Simulation summary

formula, system, functional, remark, result
low-cristobalite SiO2 (101) facet terminated by single silanols at 4.9/nm², "Cl atom (in Cl3Hf; bonded to Hf; accepting an H bond from O; one of 3 alike) of the adsorbed product of the step O-H* + HfCl4 → O-HfCl3* + HCl, surface coverage 0.61 nm⁻²", HSE06 ΔSCF on r²SCAN+rVV10 geometries, "its lab check passed, but had no case like this; the product may have lower forms", BE(Cl 2p3/2) relative to E_vac of the surface prior to adsorption (single-line experimental calibration) 204.87 eV
"Si(100)(2×1) with 0.5 ML OH and 0.5 ML H paired on each dimer, with OH confined to one side of the row", "Cl atom (in Cl2HSi; bonded to Si; one of 2 alike) of reacted SiHCl3 (split into Cl2H2OSi (with OH from the slab, with no bond to the surface) and Cl (on Si)), surface coverage 0.85 nm⁻²", PBEsol ΔSCF on r²SCAN+rVV10 geometries, "its lab check passed, but had no case like this; other products may be lower", BE(Cl 2p3/2) relative to E_vac of the surface prior to adsorption (single-line experimental calibration) 204.60 eV
Ru(0001) slab with H adatoms in threefold fcc sites at full monolayer coverage, "Cl atom (bonded to 3 Ru of the surface) of adsorbed atomic Cl, surface coverage 0.99 nm⁻²", RPBE ΔSCF on r²SCAN+rVV10 geometries, -, "binding energy of the Cl 2p3/2 photoemission line (zero at the Fermi level, calibrated using one measured line) 198.46 eV"
bare Ir(111), "Cl atom (bonded to 3 Ir of the surface; one of 2 alike) of the adsorbed product of the step SiH2Cl* → SiH2* + Cl* (earlier: SiH2Cl2 dissociates at its bond to Cl), coverage 0.98 per nm²", RPBE ΔSCF on r²SCAN+rVV10 geometries, "its lab check passed, but had no case like this; one H had left the Si atom beforehand, which the equation doesn't show; the product may have lower forms", "binding energy of the Cl 2p3/2 photoemission line (zero at the Fermi level, calibrated using one measured line) 198.73 eV"